{"compound": "Rb₂PuCl₅", "space_group": "#62", "method": "r2SCAN+rVV10", "elastic constant C11 [GPa]": 30.5, "elastic constant C12 [GPa]": 16.6, "elastic constant C13 [GPa]": 12.0, "elastic constant C22 [GPa]": 48.0, "elastic constant C23 [GPa]": 20.4, "elastic constant C33 [GPa]": 33.0}
{"compound": "Zn2Fe(PO4)2·4H2O", "space_group": "P21/c", "method": "r2SCAN+U", "elastic constant C44 [GPa]": 18.3, "elastic constant C55 [GPa]": 24.5, "elastic constant C66 [GPa]": 29.9, "elastic constant C15 [GPa]": -11.3, "elastic constant C25 [GPa]": 2.5, "elastic constant C35 [GPa]": 0.1}
{"compound": "Ti₂V₃Al₃", "space_group": "#47", "method": "DFT-r2SCAN", "elastic constant C11 [GPa]": 132, "elastic constant C12 [GPa]": 115, "elastic constant C13 [GPa]": 79.7, "elastic constant C22 [GPa]": 205, "elastic constant C23 [GPa]": 73.0, "elastic constant C33 [GPa]": 222}
{"compound": "Ba₄SrB₃N₆", "space_group": "#229", "method": "DFT-r2SCAN", "elastic constant C11 [GPa]": 115, "elastic constant C12 [GPa]": 54.5, "elastic constant C44 [GPa]": 27.3}
{"compound": "Cr₄AlGeC₂", "space_group": "#187", "method": "DFT-r2SCAN", "elastic constant C11 [GPa]": 304, "elastic constant C12 [GPa]": 89.2, "elastic constant C13 [GPa]": 90.5, "elastic constant C33 [GPa]": 324, "elastic constant C44 [GPa]": 117}
{"compound": "Ba₂Co(BO₃)₂", "space_group": "#12", "method": "r2SCAN+U", "elastic constant C46 [GPa]": 11.7}
{"compound": "AgCSO₃F₃", "space_group": "#148", "method": "r2SCAN+rVV10", "elastic constant C15 [GPa]": 0.3}
{"compound": "V₃O₇", "space_group": "#59", "method": "r2SCAN+U+rVV10", "elastic constant C11 [GPa]": 277, "elastic constant C12 [GPa]": 64.6, "elastic constant C13 [GPa]": 68.2, "elastic constant C22 [GPa]": 198, "elastic constant C23 [GPa]": 48.7, "elastic constant C33 [GPa]": 50.5}